First-principles data

We ran LDA on GaAlTe2 (space group Pnma) and found that its conduction-band effective mass is 0.39 m_e. When WPd3 (space group I4/mmm) (at 5 GPa) is calculated with SG4, the theoretical electronic band gap is 0.00 eV. When CsPbO6I (space group P312) (at 20 GPa) is calculated with HSE06, the theoretical electronic band gap is 2.64 eV. When HfTaCSb (space group P63mc) (on the lattice of HfZrCSb) is calculated with HSE06, the mean density of states in a window of roughly ±0.2 eV centred on E<sub>F</sub> is 0.328 states/eV per atom.